According to DFT (r2SCAN), a complex of interstitial hydrogen and fluorine incorporated on the oxygen sublattice in alpha-quartz SiO2 (P3221, No. 154) (charge 0, atom: F with 1 Si at 1.59 Å, part of the defect) has a ground-state q_Bader(F) of -0.84 e.
According to DLPNO-CCSD(T)/CBS//B3LYP-D4 plus ωB97M-V/SMD solvation, Si–Si oxidation by HO2⁻(aq) in silicon modeled as the Si(OH)F2-SiH3 cluster (3 additional explicit water molecules, 1 M etchant, stepwise oxidation) (remark: this method missed its lab check) has a maximum Gibbs energy rise from the reactants or any minimum to a later transition state at 25 °C of 41.8 kJ mol⁻¹ and a log10(k_Eyring/s⁻¹) per bond at 25 °C with 1 mol/L etchant of 5.5.